DFT results

rev-vdW-DF2 gives CH3C(CH2)CH2 adsorbed on Al-terminated RuAl(100) precovered with 1.9 tmm per nm² (1.07 nm² cell, tmm: trimethylenemethane) a minimum bond length from adsorbed-species carbon to surface aluminum of 2.19 angstrom and a max. C-C bond length (adsorbate) of 1.50 angstrom.